Simulation summary

an unsupported 8-cation-layer ZrO2 (011) slab cleaved from the monoclinic P21/c phase (1 O replaced by NH on each surface per 38 Å² cell) was studied in HSE06 on r²SCAN+rVV10 geometries (remark: not checked against measurements), where its surface energy (mean of both faces, relative to the crystal and free NH3 and H2O at 0 K) equals 1.92 J/m2, its energy relative to the bulk monoclinic (P21/c) phase and free NH3 and H2O at 0 K equals 567.0 meV per cation and its energy change from the bare film (per O replaced by NH, taking up NH3 and giving off H2O, negative if favorable) equals 1.018 eV.

Within r²SCAN on r²SCAN+rVV10 geometries, a free-standing (110)-oriented film of polar orthorhombic HfO2 (Pmn21, 5 cation layers thick) (orientation given for a 3.4 × 5.1 × 3.8 Å bulk cell, top and bottom each with 2 × (O exchanged for 2 F) per 47 Å²) (remark: not checked against measurements) is found to have a surface energy (mean of both faces, relative to the crystal and free HF and H2O at 0 K) of -0.23 J/m2, an energy relative to the bulk monoclinic (P21/c) phase and free HF and H2O at 0 K of 58.9 meV per cation, an energy of the crystal that it was cut from relative to the bulk monoclinic (P21/c) phase of 125.0 meV per cation, an energy change from the bare film (per O replaced by 2 F, taking up HF and giving off H2O, negative if favorable) of -2.388 eV and a magnitude of the difference between its faces' vacuum levels of 0.00 eV.

Within r²SCAN+rVV10, a free-standing (210) film of 5 cation layers cut from antipolar orthorhombic (Pbca) Hf0.5Zr0.5O2 (indexed on a 10.0 × 5.2 × 5.1 Å cell, Hf and Zr in alternate planes, bare) (remark: not checked against measurements) is found to have a surface energy (mean of both faces) of 2.05 J/m2, an energy relative to the bulk monoclinic (P21/c) phase of 960.8 meV per cation, an energy of the crystal that it was cut from relative to the bulk monoclinic (P21/c) phase of 22.0 meV per cation and a magnitude of the difference between its faces' vacuum levels of 0.20 eV.